First-principles data

| formula | space group | theory | remark | net spin moment [μB per atom] |
|---|---|---|---|---|
| BiAs₃Te₆ | Cm, #8 | r²SCAN+rVV10 | - | 0.00 |
| CsSnCl3 | R-3c | DFT-PBE | - | 0.00 |
| thallium mercury tin telluride Tl₂HgSnTe₄ | I-42m, #121 | DFT-r2SCAN | - | 0.00 |
| SrCa(O₂)₃ | Pm-3, #200 | DFT-PBE | - | 0.25 |
| cadmium hafnium titanium oxide Cd₂HfTiO₆ | R3, #146 | DFT-r2SCAN | - | 0.00 |
| barium manganese sulfide BaMn₂S₂ | I4/mmm, #139 | DFT-PBE | - | 0.00 |
| Na₃BS₃ | P321, #150 | DFT-PBE | - | 0.00 |
| scandium ruthenium rhodium antimonide ScRuRhSb | P4/nmm, #129 | DFT-r2SCAN | - | 0.00 |
| NbPtB | Cmcm | DFT-r2SCAN | - | 0.00 |
| NpAsSe | P2₁/m, #11 | DFT-r2SCAN | - | 0.00 |
| Li₄SCl₂ | I-42m, #121 | r²SCANh | - | 0.00 |
| Ba3Ag2AuSb3 | Cmcm | DFT-PBE | - | 0.00 |
| Sn₂IF₃ | Cmcm, #63 | DFT-r2SCAN | - | 0.00 |
| nickel oxide Ni₅O₈ | R-3m, #166 | r²SCAN+U | - | 0.31 |
| YIr | Fm-3m | DFT-r2SCAN | - | 0.00 |
| lutetium sulfide Lu₂S₃ | R-3c, #167 | DFT-r2SCAN | - | 0.00 |
| Fe3Sc3Ga2Se12 | P63 | DFT-r2SCAN | the magnetic order is undecided | 0.23 |
| YNiGa4 | Cmcm | DFT-r2SCAN | - | 0.00 |
| potassium nickel fluoride K₃NiF₆ | P2₁/c, #14 | r²SCAN+U | the magnetic order is undecided | 0.10 |
| Sc2Ti2Mn3Fe5 | P-6m2 | DFT-r2SCAN | - | 0.85 |
| lutetium uranium fluoride LuUF₈ | P-42m, #111 | r²SCAN+U | the magnetic order is undecided | 0.10 |
| NaCl-type LaO | - | r²SCAN+rVV10 | - | 0.00 |
| Gd2ZnS4 | Pc | DFT-PBE | - | 0.00 |
| double perovskite Sr₂AlNbO₆ | - | DFT-r2SCAN | - | 0.00 |
| tetragonal WO3 | P4/ncc | r²SCAN+rVV10 | - | 0.00 |
| Na3Pt3Sb2 | R-3m | DFT-r2SCAN | - | 0.00 |
| calcium actinium hafnium oxide CaAc₂HfO₆ | R3, #146 | DFT-HSE06 | - | 0.00 |
| PtTeCl₂ | C2/m, #12 | rev-vdW-DF2 | - | 0.00 |
| TiVCSe | Pnma, #62 | DFT-PBE | - | 0.00 |
| barium chromium oxide BaCrO₃ | P6₃/mmc, #194 | r²SCAN+rVV10 | the magnetic order is undecided | 0.40 |
| intermetallic K₃Au₅In | Imma, #74 | DFT-r2SCAN | - | 0.00 |
| strontium magnesium telluride SrMgTe₂ | P2₁/c, #14 | r²SCAN+rVV10 | - | 0.00 |